Simulation summary

Q: What does r²SCAN+rVV10 give for HgInSBr (P3m1)?
A: The quadrupole coupling size (S) is 9.16 MHz, the highest NQR line (S) is 4.58 MHz, the field gradient Vzz (Br) is 2.52 ×10²¹ V/m², the field gradient's asymmetry (Br) is 0.00, the quadrupole coupling size (Br) is 18.8 MHz and the highest NQR line (Br) is 9.41 MHz.